First-principles data

Calculations on the initial uptake of tricarbonyl(trimethylenemethane)ruthenium after the inhibitor butanethiol (100 Pa; a layer with a one-molecule gap in each cell wherever it stays) on Cu2O(100) with 5.6 bridging OH per nm² (a model of copper's native oxide) versus amorphous SiO2 with 4.1 OH per nm² (precursor at 10 Pa) with transition-state theory on rev-vdW-DF2//r2SCAN+rVV10 (no better than guessing on published processes) (remark: this method missed its lab check on sticking probabilities; first steps on ideal surfaces, not a film's selectivity; one patch of a glass that a learned potential made; the reference surface relaxed to a lower form; the slab has a lower form; this approach missed its lab check on selectivity; uptake on oxidised Cu may be too low) yield a log10 of the uptake rate on oxidised Cu over that on SiO2 (150 °C) of -40.4.